First-principles data

Task: estimate the PBEsol result for beta-beryllium monoxide ((001) in-plane biaxial strain of +2%, no out-of-plane cell relaxation).
Answer: lowest zone-center optical phonon frequency (negative if imaginary) 191.2 cm^-1 and mean clamped-ion dielectric constant 3.051
As measured, unstrained BeO (wurtzite, P63mc) has an electronic permittivity of 2.95.

Task: estimate the PET-OMAD-S (machine-learned potential) result for Cd3S2Se (P3m1).
Answer: lowest zone-center optical phonon frequency (negative if imaginary) 30.89 cm^-1

Task: estimate the PBE result for RuNiSi (F-43m).
Answer: lowest zone-center optical phonon frequency (negative if imaginary) 209.2 cm^-1

Task: estimate the PBEsol result for CdZnGa4O8 (F-43m, No. 216) (at the lattice parameters of CdZnAl4O8).
Answer: lowest zone-center optical phonon frequency (negative if imaginary) 120.9 cm^-1, mean clamped-ion dielectric constant 4.127, isotropically averaged refractive index n(λ → ∞) 2.032 and signed birefringence (nε − nω) 0.000